First-principles data

Within r²SCAN molecular dynamics, one impact of a neutral 5 eV H atom on bare Si(100), with buckled dimers (p(2×2)) (incident along the normal, on a line that passes 1.79 Å from Si at the top and 0.84 Å from Si 1.4 Å below the top, slab at 0 K, depths below the host's highest atom, negative above it) (remark: the total energy wasn't well conserved; one trajectory, not a mean) is found to have an E_kin of the projectile at 0.3 fs of 5.13 eV, an E_kin of the projectile at 2.3 fs of 5.35 eV, an E_kin of the projectile at 4.2 fs of 5.78 eV, an E_kin of the projectile at 6.1 fs of 6.38 eV, an E_kin of the projectile at 7.9 fs of 6.29 eV and an E_kin of the projectile at 9.8 fs of 5.07 eV.
An O atom (bonded to 1 In, 1 Ga and 1 Zn; 3.98 Å from the defect) at an O vacancy holding one H (charge -1; as H on metal; the missing O was bonded to 2 In, 1 Ga and 1 Zn; nearest metals Zn at 1.6 Å, Ga at 2.2 Å, In at 2.4 Å, Ga at 3.1 Å and In at 3.3 Å) in a-InGaZnO₄ was studied in LAK on r²SCAN geometries (remark: such values missed their lab check; a learned potential made the glass; metals trap two of the electrons, and in HSE06 such forms are almost never as stable as charge +1), where its ¹⁷O quadrupole coupling C_Q (eQV_zz/h) equals 3.95 MHz.
Within r²SCAN-D4//ωB97X-D3(BJ), the dissociative attachment process e + AsCl₂Br → Cl⁻ + AsClBr in the gas phase (remark: not checked against measurements) is found to have a 0 K thermochemical limit for the reaction of -0.43 eV.
Within r²SCAN+rVV10, MoCl5 adsorbed on non-crystalline SiO₂ with an areal fluorine density of 4.1 atoms nm⁻² (cell footprint 1.45 nm²) (remark: one patch of a glass that a learned potential made; the slab has a lower form) is found to have a shift in the slab cell's dipole moment caused by adsorption (positive end towards vacuum counted as positive) of 0.23 e Å, a vibrational zero-point term in the adsorption energy of 0.03 eV and a ΔS_ads (harmonic, 250 °C, 1 bar) of -177 J/(mol K).
wurtzite Al0.75Sc0.25N with Ga on 16.7% of the cation sites ((0001) film at +1% biaxial strain, one quasi-random Al28Sc12Ga8N48 cell, uniform polarization reversal through the layered hexagonal structure) was studied in DFT (LDA) (remark: the same calculation in r2SCAN+rVV10 missed its lab check; real films switch at far lower fields), where its intrinsic coercive field for forward switching, from the steepest slope of the energy path equals 22.4 MV/cm and its backward intrinsic coercive field (maximum-slope estimate from the switching path) equals 22.0 MV/cm.
Within r²SCAN+rVV10, the reaction RuO4 → RuO3* + O* at a full inhibitor layer of CF3COOH (bound by CF3COOH → C2O2F3* + ½ H2; 6.3 per nm²) on bare Ru(0001) slab (cell footprint 1.57 nm²) (remark: the inhibitors move aside, over an unknown barrier) is found to have a transition-state Bader charge of the reacting O atom of -0.90 e.
Si (Fd-3m) doped with 1.56 at.% substitutional Pb (7.7×10²⁰ cm⁻³) (neutral dopants in a periodic supercell, undoped r2SCAN lattice parameters, without SOC) was studied in DFT-r2SCAN (remark: not checked against measurements), where its host-band free-carrier count per dopant equals 0.00.
a t-HfO₂ (112) slab in vacuum (P42/nmc, 8 cation layers) (orientation given for a 3.6 × 3.6 × 5.2 Å bulk cell, each surface carrying 1 adsorbed HCl per 36 Å²) was studied in r²SCAN+rVV10 (remark: not checked against measurements; it may have no barrier to the lower form; sensitive to the arrangement of H; only metastable; the k-mesh can miss a band edge), where its electron affinity (EA) based on the bulk conduction band edge, averaged over the top and bottom surfaces equals 3.69 eV.
the gas-phase dissociative ionization e⁻ + C2F5CH=CH2 → CH2CHCF2⁺ + CF3 + 2 e⁻ (parent molecule: 3,3,4,4,4-pentafluoro-1-butene) was studied in PBE0-D3(BJ)//ωB97X-D3(BJ), where its 0 K thermochemical limit for the reaction equals 11.03 eV.
Within RPBE//r²SCAN+rVV10, the reaction O(surface) + Cl2(g) → 2 Cl(surface) + 1/2 O2(g) on initially bare bixbyite-type In₂O₃(111) after O → 2 Cl exchange at 1.7 O sites per nm² (simulation cell with a 1.78 nm² cross-section parallel to the surface) (remark: not checked against measurements) is found to have a mean ΔE_rxn from zero up to this coverage of -1.56 eV.
an N vacancy near the interface of Si3N4 on the polar faces of Al0.25Ga0.75N (3.7 Å into the amorphous Si3N4 from interface 2, the N face, (000-1), of Al0.25Ga0.75N against Si3N4, at a site bonded to 3 Si) was studied in DFT-HSE06 (remark: one site in one model; includes a wider rearrangement of the stack; the carrier is trapped on other atoms nearby; not converged with the cell's size; this method missed its lab check; includes rebonding), where its vertical charge transition level above the Al₀.₂₅Ga₀.₇₅N VBM (charge 0 → -1) equals 3.22 eV, its lattice relaxation energy following the vertical 0 → -1 transition equals 1.28 eV and its 1D configuration coordinate offset ΔQ, charge states 0/-1 equals 3.2 amu^½ Å.
Within harmonic transition-state theory on r²SCAN+rVV10//rev-vdW-DF2, the reaction MoO2Br2* + SiH3* → MoO2Br* + SiH3Br* on Si-terminated hexagonal MoSi2(10-11) (remark: the same calculation in rev-vdW-DF2 missed its lab check on barriers) is found to have a common logarithm of the rate constant of the forward reaction in s⁻¹ per site, at 200 °C and unit coverages of -6.0, a common logarithm of the rate constant of the forward reaction in s⁻¹ per site, at 300 °C and unit coverages of -2.7, a common logarithm of the rate constant of the forward reaction in s⁻¹ per site, at 400 °C and unit coverages of -0.3 and a log₁₀(k_−1/s⁻¹), reverse step, per site with θ = 1 for each reacting adsorbate, T = 300 °C of 3.4.
the formation of neutral [Zn(CH₂N₅)(OH)(H₂O)₂] from [Zn(CH₂N₅)(H₂O)₅]⁺ in aqueous solution with release of H⁺ and 2 H₂O (ligand, in any protonation state: 5-aminotetrazolate) was studied in ωB97M-V/SMD//B3LYP-D4 with no outer waters and a literature proton hydration energy (remark: this method missed its lab check; the method's mean absolute error on like measurements is 4.1 log units), where its acidity constant pK_a at 25 °C equals 6.5 and its standard free energy of reaction (ΔG°_r, 25 °C) equals 37.1 kJ/mol.
Within DFT-PBEsol, wurtzite AlN with Mg and Hf substituting for 12.5% and 12.5% of all cations, respectively, and confined to every second (0001) plane (no applied stress or strain, modeled with an Al₃₆Mg₆Hf₆N₄₈ cell) (remark: not checked against measurements) is found to have a cell length a of 3.202 Å and a unit-cell parameter c of 5.062 Å.
the gas-phase dissociative ionization e⁻ + Ir(CNMe) → Ir⁺ + CNMe + 2 e⁻ (CNMe: methyl isocyanide) was studied in ωB97M-V//ωB97X-D3(BJ) (remark: not checked against measurements; a ground state's spin is unsure), where its 0 K thermochemical limit for the reaction equals 11.38 eV.
Si on Al's site next to Si on Al's site in alpha-Al2O3 (R-3c) (charge -2) was studied in DFT-r2SCAN (remark: leaves out electrons in basins with no nucleus), where its mean QTAIM charge q(Al) of 3 atoms 4.6 Å from the centre of the defect equals 2.51 e and its mean QTAIM charge q(Al) of 2 atoms 5.0 Å from the centre of the defect equals 2.50 e.
gaseous GeBr2 (name: dibromogermylene) was studied in ωB97M-V//ωB97X-D3(BJ), where its ΔE_relax (cation, neutral geometry → cation geometry) equals -0.30 eV and its energy change on structural relaxation of the anion after vertical electron attachment equals -0.25 eV.
the dissociation step *CHNH₂ → *NH₂ + *CH on the (111) facet of Mo was studied in rev-vdW-DF2 (remark: this method missed its lab check), where its activation barrier relative to the adsorbed reactant equals 0.48 eV.
Within LAK + a wind-force scattering model, the migration of a lattice Al atom into a neighboring V_Al site in cubic ScAl (No. 221) (d = 3.37 Å, Δ(x, y, z) = (1, 0, 0) in fractional coordinates) (remark: the same calculation in r2SCAN missed its lab check; the scattering model may not suit this case; may depend on the cell's size; the crystal distorts easily, so it may depend on the cell; its sign is often wrong in transition metals) is found to have a wind effective charge–resistivity product K for current along the hop direction (negative if the atom is pushed with the electrons) of 141 μΩ-cm.
Within DD-r²SCAN, a vacancy of As in zinc-blende AlAs (F-43m) (in its lowest form at each charge) (remark: not checked against measurements) is found to have a triply degenerate eigenvalue of the elastic dipole tensor (q = +1, EF = Ev, > 0 for dilatation of the crystal) of -5.4 eV.
Within HSE06 on r²SCAN geometries, a Zn atom (bonded to 4 O; 3.02 Å from the defect) at interstitial H (charge -1; as a hydroxyl; nearest metals Ga at 2.4 Å, Ga at 2.5 Å, In at 2.6 Å, Zn at 3.0 Å and In at 3.1 Å) in amorphous In-Ga-Zn oxide (In:Ga:Zn = 5:1:3) (remark: such values missed their lab check; a learned potential made the glass; it may ionize in a larger cell; metals trap two of the electrons, and in HSE06 such forms are almost never as stable as charge +1; includes a lasting rearrangement of the glass) is found to have a ⁶⁷Zn quadrupolar coupling constant C_Q of 34.3 MHz.
a single Cu adatom on Cu(110) with 3% in-plane biaxial tension was studied in transition-state theory on r²SCAN+rVV10 (remark: not checked against measurements), where its hopping rate per path in the easiest direction at 25 °C equals 6e+07 s⁻¹, its hopping rate per path in the easiest direction at 100 °C equals 5e+08 s⁻¹, its hopping rate per path in the easiest direction at 250 °C equals 5.5e+09 s⁻¹ and its hopping rate per path in the easiest direction at 400 °C equals 2.1e+10 s⁻¹.
N occupying the oxygen site in amorphous 5:1:6 In-Ga-Zn oxide (at an O site with original In–O bond lengths of 2.14, 2.20 and 2.21 Å) was studied in HISS (remark: a learned potential made the glass; not checked against measurements, and a related check on crystals missed; a single hole may be bound too weakly; one site in one model), where its (0/+1) charge transition level below the CBM equals 0.32 eV, its (-1/0) charge transition level below the CBM equals 0.76 eV, its (0/+1) charge transition level above the VBM equals 2.75 eV and its (-1/0) charge transition level above the VBM equals 2.32 eV.
Substitutional Zn (ZnW) in W was studied in DFT-r2SCAN (remark: the same calculation in PBEsol missed its lab check), where its isotropic elastic dipole (positive for lattice expansion) equals -3.4 eV.